Computed values

| Formula | Space group | Case | Method | Computed Eg [eV] |
|---|---|---|---|---|
| orthorhombic SrBiAs(001) surface | Cmcm | 8.7 Å thick film | HSE12 | 0.00 |